Calculated properties

PBEsol gives Y2C electride (R-3m) (remark: doubtful: the average over energy may be far from the value at the Fermi level itself, and can even change the other way) a near-Fermi-level density of states (DOS, window half-width ≈ 0.2 eV) of 0.930 states/eV per atom.
r2SCAN+D3(BJ)-ATM gives the tetragonal ordered Sr0.75Ca0.25S (110) surface (P4/mmm, tetragonal) (t_film = 5.9 Å) a CBM depth below vacuum of 1.61 eV.
SCAN+rVV10 predicts that orthorhombic HfZr2Rh3 (Immm, orthorhombic) has a calculated electronic band gap of 0.00 eV.
PBEsol gives the trigonal RhCo (10-10) surface (P-3m1, trigonal) (t_film = 9.0 Å) a WF of 4.80 eV.
GAM predicts that a neutral magnesium antisite on the palladium site in triclinic Mg10LaPd2 (P-1, triclinic) (calculated in a cell of 26 atoms) has a near-Fermi-level density of states (DOS, window half-width ≈ 0.4 eV) of 0.668 states/eV per atom.
HSE06 gives the neutral calcium vacancy in hexagonal BaCaGa2Si2 (P63/mmc, hexagonal) (calculated in a cell of 36 atoms) a near-Fermi-level density of states (DOS, window half-width ≈ 0.4 eV) of 0.291 states/eV per atom.
SCAN+rVV10 predicts that the monoclinic IrSb2 (010) surface (P21/c, monoclinic) (t_film = 13.1 Å) has a CBM depth below vacuum of 4.82 eV.
GAM predicts that the tetragonal Sc4AsSe4 (110) surface (I4/m, tetragonal) (t_film = 18.0 Å) has a near-Fermi-level density of states (DOS, window half-width ≈ 0.2 eV) of 0.412 states/eV per atom.
HISS gives tetragonal Zr2Ir6B (P4/mmm, tetragonal) a near-Fermi-level density of states (DOS, window half-width ≈ 0.4 eV) of 0.253 states/eV per atom.
PET-OMat-S (machine-learned potential) predicts that hexagonal Hf3Co2Au3 (P-62m, hexagonal) has a lowest optical phonon frequency at Γ (imaginary shown as negative) of 71.51 cm-1.
AM05 predicts that zinc incorporated on the aluminum sublattice in orthorhombic Fe2AlB2 (Cmmm, orthorhombic) (20% Zn doping) has a near-Fermi-level density of states (DOS, window half-width ≈ 0.4 eV) of 0.542 states/eV per atom, a spin polarization around the Fermi energy of -7.02 %, a total magnetization of the cell of 11.66 Bohr magnetons and a max. atomic spin moment ms of 1.198 Bohr magnetons.
vdW-DF2 gives Sc substituting for Y (site 2 of 4) in Y6PdNi (Pmc21) (1 in 24) (remark: doubtful: it includes the strain energy of another functional's geometry) an energy of substitution of 0.18 eV.